{"compound": "substitutional Sn on one Si site 5.1 Å below the Si-terminated PtSi(011) surface", "system": "axes b < a < c", "method": "r2SCAN+rVV10 on rescaled rev-vdW-DF2 geometries", "remark": "the same calculation in rev-vdW-DF2 missed its lab check on pure metals", "substitution energy (Sn taken from solid α-Sn, Si returned to solid Si) [eV]": 0.94}
{"compound": "Br-terminated Si(111) with one Br per top-layer Si atom", "system": "etch step (*Si)3SiBr + Br(g) → (*Si)2SiBr2 + *Si• (Br• breaking the Si-Si back bond), 1.15 nm² cell", "method": "RPBE//r2SCAN+rVV10", "remark": "r2SCAN+rVV10 missed its lab check on barriers; a higher saddle may lie on the way; a lower path may exist; its electronic state is in doubt; semilocal DFT tends to lower or remove radicals' barriers; the saddle covers only part of the step; without the halogen atom's spin-orbit coupling", "transition-state energy (relative to the separated reactants) [eV]": 2.43}
{"compound": "the aqueous cleavage of the Si-Ge bond of SiH3-GeH3 (a cluster model of SiGe) by HF2⁻", "system": "3 further explicit waters, etchant at 1 mol/L, associative path", "method": "r2SCAN-D4/SMD//B3LYP-D4", "remark": "this method missed its lab check; the change with temperature is unreliable; ωB97M-V's barriers for Ge and SiGe are far above those from measured etch rates", "log10 of the Eyring rate per bond in s⁻¹ (80 °C, 1 mol/L of etchant)": 0.9}
{"compound": "amorphous InGaZnO4", "system": "O atom (bonded to 1 In, 1 Ga and 1 Zn; 3.30 Å from the defect) at interstitial H (charge -1; as a hydroxyl; nearest metals Ga at 2.4 Å, Zn at 2.6 Å, In at 2.8 Å, Ga at 3.1 Å and Zn at 3.3 Å)", "method": "HSE06 on r2SCAN geometries", "remark": "such values missed their lab check; a learned potential made the glass; metals trap two of the electrons, and in HSE06 such forms are almost never as stable as charge +1; includes a lasting rearrangement of the glass", "quadrupole coupling C_Q of ¹⁷O [MHz]": -4.77}
{"compound": "Ru(0001), with a full layer of H in fcc hollows", "system": "Hf atom (bonded to 4 N, and to 2 Ru of the surface) of intact adsorbed Hf(NMe2)4, coverage 0.99 per nm²", "method": "PBEsol ΔSCF on r2SCAN+rVV10 geometries", "remark": "not checked against measurements; partly dissociated, with a bond stretched by over 18%; a bond of the surface opens; less sure for a transition metal in a compound", "core-level Hf 4f7/2 binding-energy shift (relative to Hf bonded to 4 N in gaseous Hf(NMe2)4, after adding the adsorbate-free surface's work function) [eV]": 0.31}
{"compound": "α-cristobalite SiO2(101) with single silanols (one OH per surface Si) at 4.9 per nm²", "system": "reaction O-H* + Si(nPr)(OMe)3 → O-Si(OMe)3* + C3H8 (first ligand exchange), 1.63 nm² cell", "method": "ωB97M-V//r2SCAN+rVV10 with a CCSD(T) cluster correction", "remark": "not checked against measurements", "adsorption energy before reaction (negative if bound) [eV]": -1.17, "reaction energy (from the separated reactants to the separated products) [eV]": -2.01, "reaction energy (from the separated reactants to the adsorbed products, before desorption) [eV]": -2.16, "desorption energy of the gaseous product [eV]": 0.15}
{"compound": "Ta2N", "space_group": "P-31m", "system": "Ti migration by the vacancy mechanism, on Ta's site, paired with a vacancy of Ta", "method": "PBEsol on r2SCAN geometries", "remark": "not checked against measurements", "solute-vacancy binding energy (positive if they attract) [eV]": 0.00}
{"compound": "bare W(110)", "system": "reaction HfCl4 → HfCl3* + Cl* at a full inhibitor layer of benzenethiol (bound by PhSH → C6H5* + S* + ½ H2; 2.0 per nm²), less one molecule per cell,, 1.48 nm² cell, gas at 10 Pa", "method": "transition-state theory on r2SCAN+rVV10", "remark": "not checked against measurements; with estimated vibrations", "Arrhenius activation energy of the reaction from the adsorbed state (250 °C) [eV]": 0.22, "log10 of the prefactor of the reaction from the adsorbed state in s⁻¹ (250 °C)": 13.1, "log10 of the rate constant of the reaction from the adsorbed state in s⁻¹ (250 °C)": 11.0, "log10 of the reverse rate constant in s⁻¹ (250 °C)": 7.1, "log10 of the forward rate per site in s⁻¹, ignoring the reverse reaction (250 °C)": 4.1}
{"compound": "HfO2", "space_group": "Pca21", "system": "interstitial O, charge -1, spin 1/2, about C1 symmetry, nucleus: O with 3 Hf at 2.03 to 2.18 Å, 2.37 Å from the atom with the most spin", "method": "DD-PBE0 on HSE06 geometries", "remark": "this charge is never the stable one; the electron may be partly the host's own", "isotropic ¹⁷O hyperfine coupling a [MHz]": -3.84, "axial ¹⁷O hyperfine coupling b (A∥ = a + 2b) [MHz]": -3.18, "quadrupole coupling eQVzz/h of ¹⁷O [MHz]": 1.17, "net spin on the atom (in its Voronoi cell) [electrons]": 0.016}
{"compound": "halite-type ZnO with strontium replacing 8.33% of the host cations", "system": "stress-free, one quasi-random Zn44Sr4O48 cell", "method": "r2SCAN+rVV10", "volume per cation site [Å³]": 20.60}
{"compound": "clean TiN(100)", "system": "MoCl5 adsorbed, 1.16 nm² cell", "method": "optB88-vdW//r2SCAN+rVV10", "remark": "not checked against measurements", "molecular adsorption energy (negative if bound) [eV]": -5.89}
{"compound": "4H-SiC", "system": "substitutional F on the C site (F_C), on the quasi-cubic site of C, net spin 1 μB at charge +2 and 0 μB at charge +1", "method": "DD-r2SCAN", "remark": "one charge is never the lowest (negative U); such values missed their lab check", "relaxation energy (charge +2, from the geometry of charge +1) [eV]": 1.05, "Huang Rhys factor (charge +2, from the geometry of charge +1)": 34, "effective phonon energy (charge +2, along the +2/+1 configuration coordinate) [meV]": 29, "relaxation energy (charge +1, from the geometry of charge +2) [eV]": 0.72, "Huang Rhys factor (charge +1, from the geometry of charge +2)": 20, "effective phonon energy (charge +1, along the +2/+1 configuration coordinate) [meV]": 34}
{"compound": "bare Ru(0001) vs. a-SiO2 (4.1 OH/nm²)", "system": "initial uptake of tetrakis(dimethylamido)titanium after the inhibitor bis(dimethylamino)dimethylsilane (100 Pa; a full layer wherever it stays), precursor at 10 Pa", "method": "transition-state theory on optB88-vdW//r2SCAN+rVV10 (no better than guessing on published processes)", "remark": "r2SCAN+rVV10 missed its lab check on sticking probabilities; first steps on ideal surfaces, not a film's selectivity; one patch of a glass that a learned potential made; the slab has a lower form; this approach missed its lab check on selectivity; uptake on Ru(0001) may be too high; uptake on SiO2 may be too high", "log10 of the uptake rate on Ru(0001) over that on SiO2 (150 °C)": -11.9, "log10 of the uptake rate on Ru(0001) over that on SiO2 (250 °C)": -10.2, "log10 of the uptake rate on Ru(0001) over that on SiO2 (350 °C)": -9.1}
{"compound": "the reaction SiH2OC(CH3)(CHC(CH3)(O))* → acac* + SiH2* on Cu(111)", "system": "acac: acetylacetonate", "method": "r2SCAN+rVV10//rev-vdW-DF2", "remark": "not checked against measurements", "reaction energy (each species adsorbed separately) [eV]": 0.46}
{"compound": "GeH4/Ge(100) adsorption system, bare p(2×2) substrate with buckled dimers", "system": "coverage 0.78 per nm², reacted: split into GeH3 (on Ge) and H (on Ge), 1 Ge-H bond opened", "method": "rev-vdW-DF2//r2SCAN+rVV10", "remark": "the same calculation in r2SCAN+rVV10 missed its lab check; other products may be lower", "reactive adsorption energy from the gas (negative if exothermic) [eV]": -1.05}
{"compound": "pristine Mo(110)", "system": "surface Mo atom (bonded to 10 Mo, and to Cl of the adsorbate; level with the adsorbate-free surface's top heavy atom; one of 6 alike) beside reacted GaCl3 (split into Ga (on Mo) and 3 × Cl (on Mo)), coverage 0.89 per nm²", "method": "r2SCAN on r2SCAN+rVV10 geometries", "remark": "other products may be lower", "Bader charge of Mo (ground state) [e]": 0.18, "Bader charge of Mo (with the core hole, counting its charge) [e]": -0.25, "range of the initial-state Mo 3d5/2 shifts over the like atoms (highest less lowest) [eV]": 0.12}
{"compound": "aqueous cleavage of the Si-Si bond of SiH3-SiH3 (a cluster model of silicon) by HO2⁻ (keeping its O-O bond)", "system": "3 further explicit waters, etchant at 1 mol/L, associative path", "method": "ωB97M-V/SMD//B3LYP-D4", "remark": "this method missed its lab check", "gas-phase electronic part of the Gibbs energy barrier at 25 °C [kJ/mol]": -44.3, "continuum solvation part of the Gibbs energy barrier at 25 °C [kJ/mol]": 67.7, "zero-point part of the Gibbs energy barrier at 25 °C [kJ/mol]": -9.2, "thermal enthalpy part of the Gibbs energy barrier at 25 °C [kJ/mol]": 1.0, "entropic (-TΔS) part of the Gibbs energy barrier at 25 °C [kJ/mol]": 43.9}
{"compound": "hydroxylated α-Al2O3(0001) (15.3 nm⁻² bridging OH) with 1.5 nm⁻² adsorbed HCl", "system": "1.37 nm² cell", "method": "r2SCAN+rVV10", "mean Bader charge before the modification (surface O bonded to 1 H of the added atoms) [e]": -1.50, "mean Bader charge after the modification (surface O bonded to 1 H of the added atoms) [e]": -1.42, "mean length of the intact back bonds to Al before the modification (surface O bonded to 1 H of the added atoms) [Å]": 1.871, "mean length of the intact back bonds to Al after the modification (surface O bonded to 1 H of the added atoms) [Å]": 1.982}
{"compound": "clean Si(001)-2×1, with its top three layers of Ge", "system": "reaction SiH2Cl2(g) → SiH2Cl* + Cl* (dissociative adsorption; the two halves go to facing atoms of two dimer rows) at whichever two nearby dimer atoms give the lowest path (bare Ge and bare Ge), 2.36 nm² cell", "method": "r2SCAN+rVV10", "remark": "not checked against measurements", "adsorption energy before reaction (negative if bound) [eV]": -0.46, "reaction energy (from the separated reactants to the product) [eV]": -1.13}
{"compound": "SiHCl3* → SiCl3* + H* on the Si-terminated C54-TiSi2(111) surface", "method": "r2SCAN+rVV10//rev-vdW-DF2", "remark": "the same calculation in rev-vdW-DF2 missed its lab check; an adsorbed state has a lower form, perhaps behind a barrier; a pose with a barely broken bond is lower; an earlier saddle may be higher; only an estimate, as no saddle converged; the top lies below the separated reactants or products", "activation barrier from the adsorbed reactant [eV]": -0.02}
{"compound": "C", "space_group": "Fd-3m", "system": "La on C's site", "method": "DFT-HSE06", "remark": "not converged with the cell's size; less sure for a partly filled d or f shell; a charge may not be stable; the host's gap may be too narrow; not checked against measurements", "transition level above valence band (+2/+1) [eV]": 0.03, "transition level below conduction band (+2/+1) [eV]": 5.26}
{"compound": "free pair of neutral strontium and molybdenum atoms", "system": "lowest electronic state found, classical scattering by the repulsive part of the potential, by centre-of-mass energy", "method": "scalar-relativistic LDA", "remark": "not checked against measurements", "momentum-transfer cross section (at 100 eV) [Å²]": 4.75, "momentum-transfer cross section (at 300 eV) [Å²]": 3.05, "momentum-transfer cross section (at 1000 eV) [Å²]": 1.66, "momentum-transfer cross section (at 3000 eV) [Å²]": 0.864}
{"compound": "wurtzite GaN", "space_group": "P63mc", "system": "K on Ga's site", "method": "DFT-HSE06", "distance from the K atom to its nearest neighbour, N (charge +1) [Å]": 2.35, "displacement of the K atom from the lattice site (charge +1) [Å]": 0.07, "distance from the K atom to its nearest neighbour, N (charge 0) [Å]": 2.34, "displacement of the K atom from the lattice site (charge 0) [Å]": 0.11, "distance from the K atom to its nearest neighbour, N (charge -1) [Å]": 2.30, "displacement of the K atom from the lattice site (charge -1) [Å]": 0.16}
{"compound": "free-standing rock-salt (Fm-3m) MgO(100) slab with 6 cation layers", "system": "bare", "method": "HSE06 on r2SCAN+rVV10 geometries", "remark": "not checked against measurements; the k-mesh can miss a band edge", "ionisation energy (mean of both faces) [eV]": 6.09, "electron affinity (mean of both faces) [eV]": 1.08, "calculated band gap (counting any surface states) [eV]": 5.01}
{"compound": "*AlH → *Al + *H on the mixed Al/Ni-terminated NiAl(110) surface", "method": "RPBE//rev-vdW-DF2", "activation barrier from the adsorbed reactant [eV]": 0.70}
{"compound": "WAl5", "space_group": "P6322, no. 182", "method": "RPBE", "remark": "not checked against measurements", "electron-phonon coupling constant λ": 0.171, "transport electron-phonon coupling constant λ_tr (along a)": 0.166, "transport electron-phonon coupling constant λ_tr (along c)": 0.185, "logarithmic average phonon energy ω_log [meV]": 24.0}
{"compound": "polar o-phase (Pca21) Hf0.5Zr0.5O2 (111) film with 5 layers of metal ions and vacuum on both sides", "system": "polar axis c, Hf and Zr in alternate planes, 1×2 cell, with 1 × (F⁻ added on the positive face and O replaced by F on the negative face) per 91 Å² cell", "method": "one-shot HSE06 on r2SCAN+rVV10 orbitals and geometries", "remark": "not checked against measurements", "energy of the crystal that it was cut from relative to the bulk monoclinic (P21/c) phase [meV per cation]": 66.1, "change in ionisation energy from the bare film (from the bulk band edge, mean of both faces) [eV]": 0.15}
{"compound": "Mo adatom on a free-standing 1H-MoS2 monolayer with a V_S2 column vacancy (top and bottom S of the same column missing)", "system": "at the transition state for passing through", "method": "r2SCAN+rVV10", "deformation energy of the sheet [eV]": 3.84}
{"compound": "TiSi", "space_group": "Pnma, no. 62", "system": "F_i migration, in the fastest direction, along [010], under 1 bar of F2, as if the solution stayed dilute and no compound formed", "method": "PBEsol + harmonic transition-state theory on rescaled r2SCAN geometries and vibrations", "remark": "not checked against measurements", "log10 of the permeability in atoms/(m s) (800 °C)": 15.7}
{"compound": "HfO2:Si (6.25 cat%) in the monoclinic P21/c phase", "system": "clamped to the polar phase's (001) plane at +2% biaxial strain, in its own lowest orientation, one quasi-random Hf30Si2O64 cell", "method": "r2SCAN+rVV10", "mean Born effective charge of Si [e]": 4.06, "mean Born effective charge of Hf [e]": 5.10, "mean Born effective charge of O [e]": -2.52}
{"compound": "amorphous Ta2O5 with 4.7×10¹⁴ OH/cm²", "system": "reaction O-H* + O-Hf(NMe2)3* → (O)2Hf(NMe2)2* + HNMe2 (later ligand exchange; following O-H* + Hf(NMe2)4 → O-Hf(NMe2)3* + HNMe2; the grafted Hf is bonded to one O and one OH of the surface), 1.27 nm² cell", "method": "transition-state theory on HSE06-D3(BJ)//r2SCAN+rVV10", "remark": "r2SCAN+rVV10 missed its lab check on barriers; one patch of a glass that a learned potential made; the products lie above the transition state", "log10 of the rate constant of crossing the barrier in s⁻¹ (from the start of the path, 100 °C)": 4.3, "log10 of the rate constant of crossing the barrier in s⁻¹ (from the start of the path, 200 °C)": 6.1, "log10 of the rate constant of crossing the barrier in s⁻¹ (from the start of the path, 300 °C)": 7.3, "log10 of the rate constant of crossing the barrier in s⁻¹ (from the start of the path, 400 °C)": 8.1}
{"compound": "the gas-phase dissociative electron attachment e⁻ + MoMe(CO)2 → MoMe(CO)⁻ + CO", "method": "ωB97M-V//ωB97X-D3(BJ)", "remark": "not checked against measurements; a ground state's spin is unsure", "thermochemical threshold energy at 0 K [eV]": 0.66}